Computed values

orthorhombic Ca<sub>4</sub>O<sub>2</sub>TeSe in Amm2 by SG4 → effective mass of electrons 0.33 m0
monoclinic TaI<sub>3</sub>Br in C2/m by HSE06+D3(BJ) → effective mass of electrons 1.16 m0
C16H8F6O6S2 in P-1 by r2SCAN+rVV10 (remark: doubtful) → effective mass of electrons 3.32 m0
rhombohedral Al<sub>4</sub>C<sub>3</sub> by SOGGA → effective mass of electrons 0.33 m0
BaP2O4H4 in Ccce, -0.5% uniaxial strain along [001] by rev-vdW-DF2 → effective mass of electrons 0.74 m0
tetragonal HfV<sub>2</sub>WO<sub>10</sub> in P4, pressurized to 10 GPa by SCAN (remark: doubtful) → effective mass of electrons 1.41 m0
triclinic Mg<sub>4</sub>CdHgTe<sub>6</sub> in P1 by MN15-L → effective mass of electrons 0.19 m0
rhombohedral Mg<sub>2</sub>AsBiO<sub>6</sub> in R3 by HSEsol → effective mass of electrons 0.70 m0
rhombohedral In<sub>5</sub>GaAlN<sub>7</sub> in R3m, -0.5% uniaxial strain parallel to [0001] by MS0 → effective mass of electrons 0.11 m0
trigonal La<sub>3</sub>LuSc<sub>2</sub>O<sub>9</sub> in P3m1, (0001) in-plane biaxial strain of -3%, no out-of-plane cell relaxation by r²SCAN → effective mass of electrons 1.78 m0
alpha-N in Pa-3, -3.6% strain along the [110] axis, no transverse cell relaxation by r2SCAN+D3(BJ) → effective mass of electrons 1.58 m0
monoclinic Sr<sub>5</sub>N<sub>2</sub>Se<sub>2</sub> in C2/m, (001)-plane biaxial strain: -3% by r²SCAN → effective mass of electrons 0.29 m0
BeO in P42/mnm by mBEEF → effective mass of electrons 0.59 m0
monoclinic InAl<sub>4</sub>BN<sub>6</sub> in Cm by GGA-PBEsol → effective mass of electrons 0.29 m0
orthorhombic SnBr<sub>2</sub> in Pnma, +1.5% uniaxial strain parallel to [001] by MS1 → effective mass of electrons 0.65 m0
monoclinic Ti<sub>2</sub>NbVO<sub>8</sub>F<sub>2</sub> in Cm, with the lattice vectors of Zr<sub>2</sub>NbVO<sub>8</sub>F<sub>2</sub> by GGA-PBEsol (remark: doubtful) → effective mass of electrons 2.08 m0
hexagonal YHCl<sub>2</sub> in P6<sub>3</sub>/mmc, +1% uniaxial strain parallel to [1-100] by HSE06+D3(BJ) (remark: doubtful: the result may have an error that comes from the set-up or the analysis) → effective mass of electrons 0.97 m0
monoclinic ScSb<sub>3</sub>Se<sub>4</sub>Te<sub>2</sub> in Cm, -2% uniaxial strain parallel to [010] by LDA → effective mass of electrons 0.29 m0
rhombohedral TiSn<sub>2</sub>Se<sub>3</sub>S<sub>3</sub> in R3 by r2SCAN+D3(BJ) (remark: doubtful: the gap is so narrow that the bands may be inverted) → effective mass of electrons 0.55 m0
C2H18CdN2O12S2 in P-1, at 1.5 GPa by r2SCAN+D3(BJ) → effective mass of electrons 0.86 m0
rhombohedral Be<sub>2</sub>Mg<sub>3</sub>Se<sub>2</sub>Te<sub>3</sub> in R3m, (0001)-plane biaxial strain: -1% by GGA-PBEsol → effective mass of electrons 0.21 m0
rhombohedral CS<sub>2</sub> in R-3c by TASK (remark: doubtful) → effective mass of electrons 3.78 m0
rhombohedral LaCuF<sub>6</sub> in R-3 by r²SCAN → effective mass of electrons 2.27 m0
monoclinic Sr<sub>2</sub>ZrHfO<sub>6</sub> in C2/m by GGA-PBEsol → effective mass of electrons 0.60 m0
monoclinic C<sub>3</sub>H<sub>8</sub>ClNO<sub>4</sub> in P2<sub>1</sub>/c, pressurized to 4 GPa by LDA → effective mass of electrons 1.38 m0
orthorhombic Cs<sub>2</sub>Na<sub>2</sub>HfS<sub>4</sub> in C222 by r²SCAN → effective mass of electrons 0.53 m0
Ca2ZnAsSb in Cmc21 by PBEsol+D3 → effective mass of electrons 0.31 m0
InCl<sub>3</sub>, atomically thin sheet, with the lattice vectors of InBr<sub>3</sub> by r²SCAN → effective mass of electrons 0.81 m0
triclinic AsPTe<sub>2</sub>S<sub>4</sub> in P1 by r²SCAN (remark: doubtful) → effective mass of electrons 0.34 m0
cubic Sr<sub>2</sub>ZnWO<sub>6</sub> in Fm-3m by r2SCAN+rVV10 → effective mass of electrons 1.63 m0
cubic Be<sub>3</sub>PbS<sub>4</sub> in P-43m by PBEsol+D3(BJ) → effective mass of electrons 0.70 m0
tetragonal Ba<sub>2</sub>Al<sub>2</sub>O<sub>5</sub> in P4/mmm, pressurized to 5 GPa by GGA-PBEsol → effective mass of electrons 0.62 m0